First-principles data

* monoclinic HfO2 (P21/c), Lu on Hf's site next to Y on Hf's site, charge -1, spin 1/2, about C1 symmetry, nucleus: O with 1 Hf at 2.10 Å, 1 Lu at 2.24 Å and 1 Y at 2.34 Å, with the most spin: DFT-HSE06 (remark: this charge is never the stable one) isotropic ¹⁷O hyperfine coupling a -42.2 MHz, axial ¹⁷O hyperfine coupling b (A∥ = a + 2b) -122 MHz, quadrupole coupling eQVzz/h of ¹⁷O -15.1 MHz, field-gradient asymmetry η 0.19, net spin on the atom (in its Voronoi cell) 0.832 electrons, net s spin on the atom (in its PAW sphere) 0.011 electrons